DFT results

At the r²SCAN level, the Ni-Rh-Ir compound NiRh2Ir8 (space group C2/m) shows a nearest-neighbour spacing d(Ir–Ir) of 2.66 Å, a Ni–Ir nearest-neighbor distance of 2.68 Å and a Rh–Ir nearest-neighbor distance of 2.68 Å.
At the r2SCAN + spin-orbit coupling level, Ba2Al3O6F (space group P-1) shows a spin-orbit-induced spin splitting in the valence band of 0.00 meV, a linear spin-splitting coefficient for holes of 0.00 eV Å, a conduction-band spin splitting of 0.00 meV and a conduction-band spin-splitting coefficient α of 0.00 eV Å.
According to r²SCAN, LaPd4Ga6 (space group P-6m2) has a Ga 4s electron count per atom (filled states) of 1.1, a gallium 4s band centre (filled states only, Fermi level at zero) of -6.49 eV, a Ga 4p electron count per atom (filled states) of 2.0 and a gallium 4p band centre (filled states only, Fermi level at zero) of -3.63 eV.
According to r2SCAN shifted to the HSE06 gap, SrTiSi2O7 (space group C2) has a static refractive index n(0) of 1.85, a clamped-ion dielectric permittivity ε(∞) of 3.42, an index of refraction at 589 nm of 1.89, a birefringence in the long-wavelength limit of 0.039, a birefringence Δn at 589 nm of 0.042 and an Abbe's number of 31.